Task: estimate the PBEsol + Landauer transport result for N segregated at the fcc Ir Σ5 (210)[001] symmetric tilt GB (interstitial solute, N/A = 6.05 nm⁻²) (remark: the same calculation in r2SCAN missed its lab check on pure metals' clean boundaries).
Answer: segregation-induced change in GB specific resistance 0.243 fΩ m², specific resistance 0.693 fΩ m², mean probability of electron backscattering at the interface 58.9 % and area-normalised Landauer conductance, G/A 0.8491 ×10¹⁵ S/m²